[r²SCAN+rVV10] otherwise clean Ge(001)-(2×1) surface, reaction H* + H* → H2(g) (recombinative desorption) at facing atoms of two dimer rows (Ge-H and Ge-H), 2.56 nm² slab cell (remark: this method missed its lab check on barriers): ΔE‡ = 1.86 eV, reverse barrier height with respect to the products in their adsorbed state = 1.08 eV
[rev-vdW-DF2//r²SCAN+rVV10] low-cristobalite SiO2(101) carrying 4.9 single (Q³) SiOH groups per 100 Å², reaction O-SiCl3* + N2H4 → O-SiCl2(NHNH2)* + HCl (co-reactant's ligand exchange; following O-H* + SiCl4 → O-SiCl3* + HCl; the grafted Si is bonded to one O of the surface), periodic cell with a 1.63 nm² cross section (remark: r2SCAN+rVV10 missed its lab check on barriers; a lower path may exist): barrier height ΔE‡ referenced to the adsorbed reactant state = 0.69 eV, ETS relative to the separated reactants = -0.28 eV, back-reaction barrier from the surface-bound products = 0.14 eV, overall Ea (max. rise from any state to a later state, incl. desorption) = 0.99 eV
[r²SCAN+rVV10] (0001) face of 4H-SiC with one hydrogen atom bonded to every surface silicon atom, etch step (*C)3Si(OH) + H2O(g) → (*C)2Si(OH)2 + *CH (H2O breaking the Si-C back bond), periodic slab with a lateral area of 0.98 nm² (remark: this method missed its lab check on barriers; on the hexagonally stacked one of this polytype's two terraces): ΔE‡ relative to the adsorbed reactants = 3.08 eV, barrier height relative to the separated reactants = 2.69 eV, backward activation energy Ea,b = 1.37 eV
[r²SCAN+rVV10] β-Si3N4(0001) with 6.0 NH2 and 6.0 NH per nm², reaction N-SiH2(NH2)* + NH3 → N-SiH(NH2)2* + H2 (co-reactant's ligand exchange; following N-H* + SiH2(NEt2)2 → N-SiH2(NEt2)* + HNEt2 and then N-SiH2(NEt2)* + NH3 → N-SiH2(NH2)* + HNEt2; the grafted Si is bonded to one NH of the surface), 1.50 nm² cell (remark: this method missed its lab check on barriers): barrier height ΔE‡ referenced to the adsorbed reactant state = 1.46 eV, ETS relative to the separated reactants = 1.02 eV, back-reaction barrier from the surface-bound products = 1.61 eV
[rev-vdW-DF2//r²SCAN+rVV10] clean GaP(001)-2×4 with mixed dimers, reaction H2S(g) → SH* + H* (dissociative adsorption; SH goes to the Ga atom and H to the P atom) at the two atoms of one dimer (bare Ga and bare P), periodic cell with a 2.36 nm² cross section (remark: r2SCAN+rVV10 missed its lab check on barriers): barrier height ΔE‡ referenced to the adsorbed reactant state = 0.29 eV, ETS relative to the separated reactants = -0.21 eV, barrier ΔE‡ to the back reaction = 0.92 eV
[rev-vdW-DF2 on r²SCAN+rVV10 geometries] amorphous phase of GeSe2, reaction Ge-Se + HBr → Ge-Br + H-Se of one molecule with one Ge-Se bond, for the bond with the lowest-energy transition state found (remark: barely checked against measurements; a learned potential made the glass; probably about 0.2 eV too low, to judge by coupled cluster on molecules): ΔE‡ relative to the molecule's lowest minimum beside the bond = 0.50 eV
[HSE06-D3(BJ)//r²SCAN+rVV10 with a ωB97M-V cluster correction] H-terminated Si(100)-(2×1) with one H per dimer atom, reaction Si-H* + Mg(EtCp)2 → Si-Mg(EtCp)* + EtCpH (ligand exchange on a hydrogen-ended surface), periodic cell with a 1.18 nm² cross section (remark: not checked against measurements): barrier height ΔE‡ referenced to the adsorbed reactant state = 1.59 eV, ETS relative to the separated reactants = 0.77 eV, back-reaction barrier from the surface-bound products = 0.93 eV, overall Ea (max. rise from any state to a later state, incl. desorption) = 1.59 eV
[RPBE//r²SCAN+rVV10] LaF3(0001) surface, ligand transfer F* + Ga(NMe2)3 → NMe2* + GaF(NMe2)2, which hands NMe2 to a top La atom (originally bonded to 9 F), lateral cell area of 1.33 nm² (remark: r2SCAN+rVV10 missed its lab check on barriers; a higher saddle may lie on the way; a lower path may exist): intrinsic barrier from the adsorbed state = 1.53 eV, TS energy relative to separated reactants = 1.87 eV, energy barrier of the back reaction from the adsorbed products = 0.37 eV, overall activation barrier including product desorption (maximum energy increase from any state to a subsequent one) = 1.87 eV
[rev-vdW-DF2//r²SCAN+rVV10] (0001) surface of α-Al2O3, hydroxylated with 15.3 bridging OH per nm², reaction O-H* + O-AlH2(NEtMe2)* → (O)2AlH(NEtMe2)* + H2 (later ligand exchange; following O-H* + AlH3(NEtMe2) → O-AlH2(NEtMe2)* + H2; the grafted Al is bonded to one O and one OH of the surface), periodic cell with a 1.37 nm² cross section (remark: r2SCAN+rVV10 missed its lab check on barriers): reaction barrier = 0.54 eV
[HSE06-D3(BJ)//r²SCAN+rVV10 with a CCSD(T) cluster correction] mono-H-terminated diamond(100)-(2×1) with one H per dimer atom, etch step (*C)2(*CH)CH + CF3(g) → (*C)2(*CH)C• + CHF3(g) (CF3• taking H), periodic slab with a lateral area of 1.01 nm² (remark: this method missed its lab check on barriers; semilocal DFT tends to lower or remove radicals' barriers): ΔE‡ relative to the adsorbed reactants = 0.45 eV, barrier height relative to the separated reactants = 0.33 eV, energy barrier for the back reaction from the adsorbed product complex = 0.65 eV, overall Ea (max. rise from any state to a later one, incl. desorption) = 0.45 eV
[r²SCAN+rVV10] Si0.5Ge0.5(100)(2×1) with two H per dimer (one on each atom), etch step (*Ge)2(*SiH)Ge• + SF6(g) → (*Ge)2(*SiH)GeF + SF5(g) (the dangling bond taking F from SF6), periodic slab with a lateral area of 1.22 nm² (remark: this method missed its lab check on barriers; one random arrangement of the alloy; semilocal DFT tends to lower or remove radicals' barriers): ΔE‡ relative to the adsorbed reactants = 0.44 eV, barrier height relative to the separated reactants = 0.19 eV, energy barrier for the back reaction from the adsorbed product complex = 1.14 eV, overall Ea (max. rise from any state to a later one, incl. desorption) = 0.44 eV
[RPBE//r²SCAN+rVV10] hydroxylated wurtzite ZnO(10-10), with 3.0 terminal OH, 3.0 bridging OH and 3.0 H2O per nm², reaction O-H* + MoO2Cl2 → O-MoO2Cl* + HCl (first ligand exchange), periodic cell with a 1.34 nm² cross section (remark: r2SCAN+rVV10 missed its lab check on barriers; other bonds change too): barrier height ΔE‡ referenced to the adsorbed reactant state = 0.61 eV, ETS relative to the separated reactants = 0.71 eV, reverse barrier (from the adsorbed state) = 0.66 eV, overall Ea (max. rise from any state to a later state, incl. desorption) = 0.71 eV
[HSE06-D3(BJ)//r²SCAN+rVV10] (01-12) surface of α-AlF3 at its hexacoordinate site, ligand transfer F* + SOCl2 → Cl* + SOFCl, which hands Cl to a top Al atom (originally bonded to 6 F), lateral cell area of 1.92 nm² (remark: r2SCAN+rVV10 missed its lab check on barriers; a lower path may exist; the saddle may be that of another motion): intrinsic barrier from the adsorbed state = 1.21 eV, TS energy relative to separated reactants = -0.27 eV, energy barrier of the back reaction from the adsorbed products = 0.38 eV, overall activation barrier including product desorption (maximum energy increase from any state to a subsequent one) = 1.70 eV